First-principles data

zinc-blende GaAs [F-43m], Be on Ga's site next to a vacancy of As, charge +1, spin 1/2, about Cs symmetry, nucleus: Ga with 4 As at 2.45 to 2.47 Å, 4.04 Å from the atom with the most spin by DD-PBE0 on HSE06 geometries (remark: this charge is never the stable one) → Voronoi spin population of the atom 0.018 electrons
m-HfO2, (Li_i + La_Hf) complex, charge +1, spin 1/2, about C1 symmetry, nucleus: La with 7 O at 2.23 to 2.47 Å, part of the defect, 4.44 Å from the atom with the most spin by DFT-HSE06 → Voronoi spin population of the atom 0.012 electrons, spin-up minus spin-down s occupation in the atom's PAW sphere 0.002 electrons, Np↑ − Np↓ in the atom's PAW sphere 0.008 electrons, d-orbital spin population in the atom's PAW sphere 0.001 electrons, f-projected spin magnetization within the atom's PAW sphere 0.001 electrons
hafnon (HfSiO4), Cu_Hf, charge -2, spin 1/2, about C2v symmetry, nucleus: Si with 4 O at 1.62 to 1.64 Å, 3.51 Å from the atom with the most spin, mean of 2 alike by r²SCAN on HSE06 geometries → Voronoi spin population of the atom 0.004 electrons
Si, (H_i + Ag_Si) complex, charge 0, spin 1, about C3v symmetry, nucleus: Si with 3 Si at 2.32 to 2.33 Å and 1 Ag at 2.44 Å, with the most spin, mean of 3 alike by DD-PBE0 on HSE06 geometries (remark: not fully relaxed) → Voronoi spin population of the atom 0.274 electrons
4H-SiC, complex of substitutional vanadium on the Si site and substitutional Be on the Si site, 4H polytype, charge -2, spin 1/2, on the hexagonal site of Si and the quasi-cubic site of Si, about Cs symmetry, nucleus: Si with 4 C at 1.87 to 1.91 Å, 3.21 Å from the atom with the most spin, mean of 2 alike by r²SCAN on HSE06 geometries → Voronoi spin population of the atom 0.011 electrons
GaP, (v_P + Si_Ga) complex, charge -1, spin 1/2, about C1 symmetry, nucleus: Ga with 4 P at 2.36 to 2.37 Å, 3.99 Å from the atom with the most spin by PBEsol on HSE06 geometries (remark: a lower, rearranged state exists) → Voronoi spin population of the atom 0.026 electrons
AlN, (O_N + B_Al) complex, charge 0, spin 1/2, about Cs symmetry, nucleus: Al with 4 N at 1.87 to 1.92 Å, 3.09 Å from the atom with the most spin, mean of 2 alike by DD-PBE0 on HSE06 geometries → Voronoi spin population of the atom 0.012 electrons
bixbyite In2O3 [Ia-3], Mg on In's site next to N on O's site, charge +1, spin 1/2, on the In site with 6 O at a mean 2.19 Å, about C1 symmetry, nucleus: In with 5 O at 2.12 to 2.24 Å and 1 N at 2.29 Å, 2.29 Å from the atom with the most spin by r²SCAN on HSE06 geometries → Voronoi spin population of the atom -0.003 electrons